Simulation summary

* α-cristobalite SiO2(101) with 4.9 single silanols per nm², band of the bend of OH bonded to Si (mixed with the Si-O stretch of OH bonded to Si; motion of the slab's own bonds; one mode per cell) at the reacting site after the step Hf-O-H* + SiMe3(NMe2) → Hf-O-SiMe3* + HNMe2 (earlier: HfCl4 binds at O-H and loses Cl as HCl, then H2O replaces the grafted group's Cl with OH, releasing HCl (three times)), 1.6 nm² cell: rev-vdW-DF2 (remark: such values missed their lab check in r2SCAN+rVV10; another conformer than in r2SCAN+rVV10; the product may have lower forms) ω_harm 1039 cm⁻¹